Computed values

gas-phase reaction Mo(PF3)6 → Mo(PF3)5 + PF3 by a collision-limit estimate on ωB97M-V//PBE0-D3(BJ) (remark: not checked against measurements) -> log10 of an upper bound on the high-pressure rate constant in s⁻¹ at 200 °C 0.7, log10 of an upper bound on the high-pressure rate constant in s⁻¹ at 300 °C 4.2, log10 of an upper bound on the high-pressure rate constant in s⁻¹ at 400 °C 6.6
pair of neutral Cr and La atoms in vacuum, lowest electronic state found, unrestricted calculation by scalar-relativistic r2SCAN -> excess of α over β electrons at an interatomic distance of 0.3 Å 1, excess of α over β electrons at an interatomic distance of 0.35 Å 1, excess of α over β electrons at an interatomic distance of 0.45 Å 1, excess of α over β electrons at an interatomic distance of 0.5 Å 1, excess of α over β electrons at an interatomic distance of 0.6 Å 1, excess of α over β electrons at an interatomic distance of 0.7 Å 1
TiN (titanium mononitride) (Fm-3m, No. 225), freestanding (100) thin film (t = 0.42 nm), 2 ML thick by r2SCAN -> relaxed d_1,2 (top layer = 1) 2.062 Å
atomic O adsorbed on Al/Ni-terminated NiAl(110) precovered with 8.5 CO per nm², in-plane cell area 0.94 nm² by optB88-vdW//rev-vdW-DF2 (remark: the same calculation in rev-vdW-DF2 missed its lab check on clean surfaces; the surface itself rearranges) -> formation energy ΔE_f with respect to gaseous H2O and H2 -1.13 eV, coverage-induced change in adsorption energy from the clean surface (positive if weaker) -0.17 eV
(010) β-Ga2O3 hydroxylated to 5.8 bridging and 5.8 terminal OH/nm², surface O atom (bonded to H and Ga, and to Ga of the adsorbate; donating an H bond to O; 0.4 Å below the adsorbate-free surface's top heavy atom; one of 2 alike) beside the adsorbed product of the step (O)2GaEt* + H2O → (O)2Ga(OH)* + C2H6 (earlier: GaEt3 binds at O-H and loses Et as C2H6, then the grafted group loses Et as C2H6 to another O-H), areal coverage of 0.73 per square nanometer by PBEsol ΔSCF on r2SCAN+rVV10 geometries (remark: its lab check passed, but had no case like this; the product may have lower forms) -> O 1s binding energy (referenced to the vacuum level of the adsorbate-free surface, calibrated to one measured line) 536.81 eV, ΔBE(O 1s) vs. the substrate peak 1.04 eV
Zn on W's site in free-standing monolayer 2H-WSe2 by HSE06 -> stable charge state, max. 1 e, lower end of the range of stable charges -1 e
gas-phase reaction HfI4 + SiH3OH → Hf(OSiH3)I3 + HI, second reactant: a molecular model of a lone silanol, in its smallest model; surface modeled: silica by ωB97X-D3(BJ) -> entropy change from separated reactants to the transition state on the singlet potential energy surface at 298 K and 1 bar -157.1 J/(mol K), zero-point energy correction to the activation enthalpy from separated reactants (singlet pathway) -11.2 kJ/mol
elementary step Al(CH3)2Cl* + * → Al(CH3)2* + Cl* on Ni(111) by optB88-vdW//rev-vdW-DF2 (remark: this method puts whole depositions too far uphill; a bond is so stretched that an adsorbate may be little more than its pieces; a pose with a barely broken bond is lower) -> reaction energy with each species adsorbed separately -0.19 eV
an isolated pair of neutral Mg and Se atoms, lowest electronic state found, spin-unrestricted by scalar-relativistic r2SCAN -> excess of α over β electrons at an interatomic distance of 0.2 Å 2, excess of α over β electrons at an interatomic distance of 0.25 Å 2, excess of α over β electrons at an interatomic distance of 0.3 Å 2, excess of α over β electrons at an interatomic distance of 0.35 Å 0.00, excess of α over β electrons at an interatomic distance of 0.4 Å 0.00, excess of α over β electrons at an interatomic distance of 0.45 Å 0.00
fourth transition state in the aqueous cleavage of the Zr-O bond of Zr(OH)3-OZr(OH)3 (a cluster model of ZrO2) by HF2⁻ with NH4⁺, 3 further explicit waters, etchant at 1 mol/L, its parts already together, a path on which the metal first binds the new group; at this point: Zr-O breaks by B3LYP-D4/C-PCM -> internuclear distance of the scissile Zr–O bond to the leaving group 3.286 Å, imag. freq. (abs. value) 109 cm^-1
reactant complex of the gas-phase oxidative addition MoCp(CO)(NO) + SiH2Cl2 → MoH(SiHCl2)Cp(CO)(NO), spin-zero state by ωB97X-D3(BJ) (ωB97X-V for some structures) -> molar entropy at 298 K and 1 bar referenced to the isolated reactants -181.9 J/(mol K)
gas-phase reaction SiH3(NHtBu) → SiH2 + tBuNH2 by PBE0-D3(BJ) (remark: not checked against measurements; the saddle lies below the separated products) -> ΔH‡_298K for a single step 270.3 kJ/mol, one-step entropy change on activation at 298 K and 1 bar -3 J/(mol K)